First-principles data

According to SOGGA, zinc replacing gallium (Zn_Ga) in monoclinic Ga2Ti2O7 in P2_1/c (1 in 8) has a total spin moment per cell of 0.999 μB and a highest spin magnetic moment among all atomic sites of 0.527 μB.

According to r2SCAN, Sn substituting for Sb in SrMn2Sb2 in P-3m1 (1 in 12) (remark: doubtful) has a total spin moment per cell of 0.332 μB and a highest spin magnetic moment among all atomic sites of 4.375 μB.